DFT results

| Formula | Symmetry | System | Functional | Remark | Result |
|---|---|---|---|---|---|
| Y₂Fe₃RuAs₂P₂ | C2 | - | LDA | doubtful: it includes the strain energy of another functional's geometry | ΔH_f -0.92 eV atom⁻¹ |
| (101̄0)-oriented HfMn₂ surface | P6₃/mmc | d_slab = 4.2 Å | r²SCAN | doubtful: the cell isn't fully relaxed | electronic density of states near the Fermi level (within about 0.2 eV) 0.992 states/eV per atom; spin polarization ratio near the Fermi energy -31.41 %; largest on-site spin moment 3.831 Bohr magnetons |
| (100)-oriented BaAg₃In surface | I4mm | d_slab = 10.0 Å | MS-PBEl | - | WF 3.25 eV |
| Ta₂NiS₄ | P3̄m1 | sheet, 2L | LDA | doubtful | cleavage energy E_cl 0.23 J m-2 |
| ZnWO4 | P2/c | - | r²SCANh | - | calculated max. energy gap near E_F 4.215 eV; calculated gap between the highest occupied and lowest unoccupied levels 4.215 eV |
| TiVSi₄ | C2/m | - | r²SCAN | - | cell parameter a 13.20 Å; lattice parameter b 3.460 Å; cell length c 7.086 Å; mass per unit volume 4.332 g/cm³; mean NN distance 2.457 Å; lattice angle β of the conventional cell 90.01 deg |
| Cs₂NiCl₅ | I4mm | neutral Cs vacancy, supercell size: 32 atoms | N12 | - | net μ_spin per cell 3 Bohr magnetons; largest on-site spin moment 0.537 Bohr magnetons |
| PBr5 | Pbcm | neutral O interstitial, 48-atom cell, Br-rich | GGA-PBEsol | - | formation enthalpy 0.97 eV |
| Co2V2O7 | C2/m | (010) surface, 8.5 Å film | SevenNet-0 (machine-learned potential) | - | surface energy per unit area 0.48 J m-2 |
| Bi2In2Te5S | Pm | - | rVV10 | - | maximum phonon frequency at Γ (simulation cell) 202.3 cm^-1; alloy formation enthalpy from the R3m parent compounds BiInS₃ and BiInTe₃ 15.58 meV per atom |
| Mg₂BeCdS₄ | R3m | In substitutional on Cd (site 1 of 2), substitution level 1/6 | GGA-PBEsol | - | substitutional energy 1.25 eV |
| La2Rh4AgSb3 | P-4m2 | - | r²SCAN+SOC | doubtful: the average over energy may be far from the value at the Fermi level itself, and can even change the other way | electronic density of states near the Fermi level (within about 0.4 eV) 0.572 states/eV per atom |
| (101̄0)-oriented MnCoGe surface | P6̄2m | d_slab = 10.5 Å | HSE | - | calculated E_gap 0.00 eV |
| Mg₂CdSc₃Ta₃ | Fmm2 | - | GGA-PBEsol | - | mass per unit volume 7.753 g/cm³; mean NN distance 2.887 Å; cell parameter a 4.081 Å; lattice parameter b 12.36 Å; cell length c 14.25 Å; mean separation ⟨d⟩ between magnesium and its 12 closest neighbors 3.117 Å |
| (001)-oriented CoAsTe surface | P2₁3 | d_slab = 11.8 Å | GGA-PBEsol | - | E_vac − E_VBM 4.71 eV |
| HfZrTa₂Te₈ | P3̄m1 | neutral Te interstitial, 36-atom host supercell, chemical potentials taken from the elemental phases | rVV10 | doubtful: the cells may differ in a second way, such as a distortion that only some of them made, so their differences needn't come from the stated change | formation enthalpy 1.69 eV |